First-principles data

With HSE06 ΔSCF on r2SCAN+rVV10 geometries, we obtain for an O atom (bonded to C, and to Zr of the surface) of intact adsorbed Mo(CO)6 on hydroxylated (1̄11) surface of monoclinic ZrO₂ with 4.5 bridging OH groups per nm² (coverage 0.75 per nm²) (remark: its lab check passed, but had no case like this) a core-level O 1s binding energy (from the vacuum level of the adsorbate-free surface, calibrated to one measured line) of 539.11 eV and a core-level O 1s binding-energy shift (relative to the substrate's own line) of 4.47 eV.
With ωB97X-D3(BJ), we obtain for the gas-phase reaction Ru(C2H5)Cp(CO)2 + C6H5OH → Ru(OC6H5)(C2H5)(CO)2 + CpH (second reactant: a molecular model of a phenolic hydroxyl; surface modeled: an oxidised carbon mask, or a resist) a H-C distance (new bond in the second product) of 1.11 Å and a H-C Mayer bond order (new bond in the second product) of 0.92.
Calculations on epitaxial Cu strained to the in-plane lattice of Ru(0001) (3 monolayers) with r2SCAN+rVV10 yield a work function of 4.59 eV, a shortest distance from the first layer to substrate Ru of 2.63 Å, a Bader charge per atom of the first layer of 0.03 e, a magnitude of the top layer's Hirshfeld spin moment per atom of 0.00 μB and a top layer's d-band centre relative to the Fermi level of -2.38 eV.
With r2SCAN+rVV10, we obtain for MoCl5 adsorbed on a full inhibitor layer of dichlorodimethylsilane (bound by SiMe2Cl2 + H* → SiC2H6Cl* + HCl; 2.6 per nm²) on NH₂/NH-terminated amorphous Si₃N₄ (4.3 NH₂/nm², 4.3 NH/nm²) (1.16 nm² cell) (remark: its electronic state is in doubt; one patch of a glass that a learned potential made; the slab has a lower form) a shortest distance from the molecule's Cl to an inhibitor's H of 2.69 Å, a height of the precursor's Mo above the undisturbed layer's top heavy atom of 2.2 Å and a net Bader charge of the adsorbed molecule of -0.23 e.